Calculated properties

At the r2SCAN meta-GGA level, Al2Ga2Na (P-3m1, #164) shows a total magnetic moment per atom of 0.00 Bohr magnetons per atom. According to r2SCAN meta-GGA, Na3InAl2F12 (C2) has a mass per unit volume of 3.05 g cm⁻³ and an atomization energy per atom of 4.62 eV/atom.